Formula, Space group, Theory, Compression modulus [GPa]
Al2CoCu, P4/mmm, MACE-MPA-0 (machine-learned potential), 157
AlGaP2, P-4m2, SevenNet-l3i5 (machine-learned potential), 80